DFT results

formula, space group, functional, result
corundum-type Co4Nb2O9, -, Boltzmann equation in r2SCAN+U, "coherence fraction κ_C/κ_L at room temperature (r2SCAN+U, BTE) 16.00 %; mode-averaged phonon linewidth normalized by frequency at room temperature in r2SCAN with a Hubbard U correction 3.3 %"
Rh2O3(II)-type Fe2O3, No. 60, Boltzmann equation in r2SCAN+U, "coherence fraction κ_C/κ_L at room temperature (r2SCAN+U, BTE) 8.44 %; mode-averaged phonon linewidth normalized by frequency at room temperature in r2SCAN with a Hubbard U correction 2.3 %"
Y4Ni3ZrO14, Pmna, Boltzmann equation in r2SCAN+U, "coherence fraction κ_C/κ_L at room temperature (r2SCAN+U, BTE) 16.39 %; lattice thermal conductivity anisotropy κ_max/κ_min at room temperature (r2SCAN+U, BTE) 1.30; smallest principal value of the lattice thermal conductivity tensor at room temperature from the Boltzmann transport equation with r²SCAN+U 3.12 W/mK; mode-averaged phonon linewidth normalized by frequency at room temperature in r2SCAN with a Hubbard U correction 3.0 %; mean phonon thermal conductivity κ_ph at room temperature calculated using r2SCAN with a Hubbard U correction 3.73 W/mK"
KNi2CoO6, No. 15, Boltzmann equation in r2SCAN+U, "coherence fraction κ_C/κ_L at room temperature (r2SCAN+U, BTE) 3.29 %; ratio of the largest to the smallest principal lattice thermal conductivity at room temperature in r2SCAN with a Hubbard U correction 27.8; lattice thermal conductivity κ_l along the lowest-conductivity direction, calculated with r²SCAN+U at room temperature 2.05 W/mK; mode-averaged phonon linewidth normalized by frequency at room temperature in r2SCAN with a Hubbard U correction 0.6 %; κ_l,avg (300 K, phonon BTE, r2SCAN+U) 36.67 W/mK"
LuTiO3 perovskite, -, Boltzmann equation in r2SCAN+U, "coherence fraction κ_C/κ_L at room temperature (r2SCAN+U, BTE) 11.09 %; mode-averaged phonon linewidth normalized by frequency at room temperature in r2SCAN with a Hubbard U correction 2.5 %"
CuZnVO4, No. 74, Boltzmann equation in r2SCAN+U, "coherence fraction κ_C/κ_L at room temperature (r2SCAN+U, BTE) 6.93 %; mean relative phonon linewidth at room temperature (BTE, r2SCAN+U) 3.32 %"